With r²SCAN, we obtain for elemental ruthenium (Ru) (space group Fm-3m, #225) (compression ∥ [111], all other σij = 0) a compressive load per unit instantaneous area at 0.8% axial shortening of 5.00 GPa, a compressive load per unit instantaneous area at 2% axial shortening of 13.0 GPa and a compressive load per unit instantaneous area at 4% axial shortening of 28.0 GPa.